r2SCAN gives Ta₃AlC (No. 63) an interband ε2 (3 eV) of 15 and an interband ε2 (5 eV) of 9.7.
r2SCAN predicts that Ca₈Cu₂Al (No. 12) has an interband ε2 (3 eV) of 3.4 and an interband ε2 (5 eV) of 3.3.